Computed values

At the r²SCAN on HSE06 geometries level, an O-site vacancy complexed with Si-site Hf (V_{O}–Hf_{Si}) in alpha-quartz silicon dioxide (charge +1, spin 1/2, about C1 symmetry, nucleus: O with 1 Si at 1.63 Å and 1 Hf at 1.88 Å, 4.57 Å from the atom with the most spin) (remark: this charge is never the stable one; in a test radical the isotropic part was over 25% off the all-electron value) shows a Fermi contact hyperfine coupling a_iso of ¹⁷O of -4.39 MHz and an anisotropic ¹⁷O hyperfine coupling constant b (A∥ = a + 2b) of -2.82 MHz. According to DD-PBE0 on HSE06 geometries, W on Hf's site in monoclinic HfO2 (P21/c) (charge +1, spin 1/2, about C1 symmetry, nucleus: O with 1 W at 1.91 Å and 2 Hf at 2.15 to 2.19 Å, 1.91 Å from the atom with the most spin) has a Fermi contact hyperfine coupling a_iso of ¹⁷O of 3.50 MHz, an anisotropic ¹⁷O hyperfine coupling constant b (A∥ = a + 2b) of -6.01 MHz, a ¹⁷O quadrupole coupling constant of 2.65 MHz and an integrated spin magnetization in the atom's Voronoi volume of 0.031 electrons.